Computed values

Crystal & Symmetry & Case & Theory & Result & experiment \\
\hline
beta-Si$_{3}$N$_{4}$ & - & relaxed from P63 & PBE & mass density 3.104 g cm⁻³; mean distance to the closest neighbouring atom 1.750 angstrom; cell parameter a 7.686 angstrom; lattice parameter c 2.934 angstrom; minimum nearest-neighbour distance for Si 1.748 angstrom & density = 3200 kg/m³ (β), a = 7.608, c = 2.911 Å (hexagonal, 298 K, hexagonal form with the shorter c axis) \\
spinel ZnCo$_{2}$S$_{4}$ & - & - & PBEsol & average volume per atom 15 A^3/atom & - \\
cubic perovskite SrRuO$_{3}$ & - & - & AM05 & spin polarization near the Fermi level 10.77 % & - \\
Ag1 Au2 Sn1 & P$\bar{6}$m2, #187 & - & WC & density of states within about 0.2 eV of the Fermi energy 0.509 states/eV per atom; mean Fermi speed 7.553 10⁵ m/s & - \\